Simulation summary

optB88-vdW//rev-vdW-DF2 gives the reaction of adsorbed AlF with adsorbed H to form adsorbed Al and adsorbed HF on Rh(111) (remark: this method puts whole depositions too far uphill) a reaction energy with each species adsorbed separately of 2.35 eV.
transition-state theory on optB88-vdW//r2SCAN+rVV10 predicts that the reaction O-H* + MoO2Cl2 → O-MoOCl2(OH)* at a full inhibitor layer of butylphosphonic acid (bound by BuPO3H2 + OH* → PC4H10O3* + H2O; 4.7 per nm²), less one molecule per cell, on a-Ta$_{2}$O$_{5}$ slab with 4.7 surface OH per nm² (1.27 nm² supercell, gas pressure 10 Pa) (remark: not checked against measurements; a surface atom is drawn up, over an unknown barrier; an unconfirmed saddle; one patch of a glass that a learned potential made; the reference layer relaxed to a lower form; the slab has a lower form; with estimated vibrations) has a log10 of the surface reaction rate constant relative to the adsorbed state, k in s⁻¹, T = 400 °C of -3.9.
optB88-vdW//rev-vdW-DF2 predicts that Mo(CH3C(CH2)(CH3)N) adsorbed on Mo/Si-terminated tetragonal MoSi2(110) (remark: the same calculation in rev-vdW-DF2 missed its lab check) has a formation energy ΔE$_{f}$ with respect to solid molybdenum and gaseous CH$_{4}$, NH$_{3}$ and H$_{2}$ of 3.60 eV.
r2SCAN+rVV10//rev-vdW-DF2 predicts that the reaction CHCHCHC(CH)CHC* → CCHCHC(CH)CHC* + H* on Ru(0001) (remark: the same calculation in rev-vdW-DF2 missed its lab check) has an activation barrier relative to the adsorbed reactant of 0.25 eV.
PBEsol + transition-state theory with r2SCAN vibrations gives ZrSi$_{2}$ (#63) (stoichiometric compound) (remark: the same calculation in r2SCAN missed its lab check on diffusion in compounds; a lower path may exist) a local Arrhenius slope −k$_{B}$ ∂ln D/∂(1/T) at 300 °C for net-transport, non-tracer D of whole formula units along b of 6.71 eV, a log10 D$_{b}$ of whole formula units (D$_{b}$ in cm²/s, net transport along b, not tracer) at 100 °C of -88.6, a log10 D$_{b}$ of whole formula units (D$_{b}$ in cm²/s, net transport along b, not tracer) at 300 °C of -57.0 and a log10 D$_{b}$ of whole formula units (D$_{b}$ in cm²/s, net transport along b, not tracer) at 400 °C of -48.2.
hybrid DFT (HSE06) gives a B–B defect pair (B$_{\mathrm{Si}}$–B$_{\mathrm{Si}}$) in 4H-SiC (lowest-energy configuration for each charge state) (remark: not checked against measurements) a Fermi level above E$_{V}$ at which the stable charge state changes between 0 and -1, for a hydrostatic volume change of -1.5% of 0.981 eV, a Fermi level above E$_{V}$ at which the stable charge state changes between 0 and -1, for a hydrostatic volume change of +1.5% of 1.004 eV, a thermodynamic transition level ε(0/-1) relative to the valence band maximum under -2% biaxial strain in the (001) plane of 0.908 eV, a thermodynamic transition level ε(0/-1) relative to the valence band maximum under +2% biaxial strain in the (001) plane of 0.892 eV, a thermodynamic transition level (0/-1) relative to the valence band maximum, uniaxial stress along [100] giving -1% strain, energetically preferred orientation of 0.928 eV and a thermodynamic transition level (0/-1) relative to the valence band maximum, uniaxial stress along [100] giving +1% strain, energetically preferred orientation of 0.993 eV.
r2SCAN on HSE06 geometries predicts that the Cu interstitial (Cu$_{\mathrm{i}}$) in corundum (Al$_{2}$O$_{3}$) (spin-1 center in the +3 charge state, symmetry close to S$_{6}$) has a net spin magnetization summed over all Al sites of -0.01 electrons, a net spin magnetization summed over all Cu sites of 0.94 electrons and a net spin magnetization summed over all O sites of 1.06 electrons.
PBE0-D3(BJ) on r2SCAN+rVV10 geometries gives the reaction Si-N + HBr → Si-Br + H-N of one molecule with one Si-N bond in Si$_{2}$N$_{2}$O (amorphous) (for a single 1.72 Å bond selected for its low transition-state energy, attacked Si coordinated by 1 O and 3 N, leaving N by 3 Si at 87° and 122° to that bond) (remark: not checked against measurements; a learned potential made the glass) a ΔE(free molecule + empty glass → pre-reaction complex) of 0.23 eV.